DFT results

hybrid DFT (HSE06) gives BaO3Si [P21/c, no. 14] a theoretical band gap of 6.57 eV.
DFT (r2SCAN) gives the (011) surface of Sc2Pt3Si5 [Ibam] a surface energy per unit area of 1.33 J/m^2.
DFT (r2SCAN) gives a (111)-oriented Mo6Nb3W surface [P21/m, no. 11] a WF of 3.94 eV.
RPBE predicts that the (001) surface of Ta2Se [P4/nmm] (slab: large) has a RPBE adsorption energy of O of 1.45 eV.
DFT (r2SCAN) gives stannite Ag2CdGeSe4 [I-42m] an incompressibility of 53 GPa.
r²SCANh gives Ca16Ge15O48Zr [P-1, no. 2] a cell volume per atom of 10.4 Å³ per atom.
DFT (PBEsol) predicts that CdS2Y4 [Cmcm, no. 63] has a shear modulus of 33 GPa and a modulus of elasticity of 87 GPa.
DFT (r2SCAN) gives the (301) surface of PuPd8 [I4/mmm] (remark: on (301), next to Pd) a r2SCAN activation energy for dissociation of adsorbed H2S of 0.08 eV and a transition-state energy ETS for dissociative adsorption of H2S (r²SCAN) of -0.696 eV.
DFT (r2SCAN) predicts that the (31-1) surface of Hf2Zr2N3 [C2/m] (remark: on (31−1), next to Hf and Zr) has a r²SCAN co-adsorption energy of adjacent H2O fragments of -2.57 eV.
DFT (r2SCAN) gives the (101) surface of SmRhBi [Pnma] a WF of 4.29 eV.
DFT (r2SCAN) gives Nb10O47Sr22 [P1, no. 1] a cell volume per atom of 15.5 Å³ per atom.
DFT (r2SCAN) gives a (21-31)-oriented α-O4SiZn2 surface a surface energy per unit area of 1.08 J/m^2.
DFT (r2SCAN) gives cubic PbTiO3 [Pm-3m] an energy separation to the next band at the valence band maximum of 1.13 eV.
r²SCAN+U gives denningite-type CuMnO10Te4 an incompressibility of 54 GPa.
DFT (r2SCAN) gives Ho2IrGe [P21/m] a cell volume per atom of 21.9 Å³ per atom.
DFT (r2SCAN) gives a (001)-oriented Cu4La7O24Sn4Sr surface [Pm, no. 6] a surface energy per unit area of 1.34 J/m^2.
hybrid DFT (HSE06) predicts that HfZr7Mo4O16(PO4)8 [P1] has a formation energy of -2.77 eV/atom.
DFT (r2SCAN) gives Co2ScZr3 [Fd-3m, no. 227] a magnetic moment of 0.00 Bohr magnetons per atom.
r²SCAN+rVV10 gives In3S2Se2 [R-3m, no. 166] an incompressibility of 42 GPa.
r²SCAN+rVV10 gives HgIn [R-3m, no. 166] a shear modulus of 8 GPa and a modulus of elasticity of 23 GPa.
DFT (r2SCAN) predicts that CN3Zr4 [Pm-3m, no. 221] has a shear modulus of 171 GPa and a modulus of elasticity of 421 GPa.
the study of adsorption in the RPA (on RPBE's orbitals and structures) gives the (001) surface of Y2NiAl4Si2 [I4/mmm] an energy of on-top CO relative to the most favourable alternative site in the random-phase approximation of 0.31 eV.
DFT (r2SCAN) gives a (10-1)-oriented C6Ta5Zr surface [C2/m, no. 12] an energy of fluorine adsorption with the regularized-restored SCAN (r²SCAN) functional of -1.767 eV.
r²SCAN+rVV10 predicts that BaBi12Pd4 [Im-3, no. 204] has an incompressibility of 69 GPa.
DFT (r2SCAN) predicts that a (101)-oriented CuSiZr4 surface [P4/mcc, no. 124] has a WF of 3.42 eV.
RPBE gives BNZr4 [Imma, no. 74] (remark: −0.92 eV on another face) a RPBE adsorption energy of H of -1.228 eV.
the study of adsorption in HSE06 (starting from r²SCAN's structures) predicts that a (0001)-oriented NZr3 surface [R-3c, no. 167] has an E_ads(H) from HSE06 of -1.34 eV.
r²SCAN+rVV10 predicts that AsGe3P2 [C2/m, no. 12] has a shear modulus of 26 GPa and a modulus of elasticity of 62 GPa.
DFT (r2SCAN) predicts that the (20-1) surface of Er2Mo2C3 [C2/m] has a surface energy per unit area of 2.21 J/m^2.
the study of a defect (r²SCAN+rVV10, along one configuration coordinate) predicts that Zn on As's site in monoclinic As2Se3 [P21/c] has a full width at half height of the defect luminescence band at 300 K of 0.24 eV and a Huang-Rhys factor of the defect of 10.2.
rev-vdW-DF2 gives F3RbSn [R-3, no. 148] a magnetic moment of 0.00 Bohr magnetons per atom.
an optimally tuned hybrid (PBE-based) gives SbAs3Se6 [P21/m] a SR exact-exchange weight from optimal tuning of 21.7 % and a spread Ω of the Wannier function used in the optimal tuning of 3.54 Å².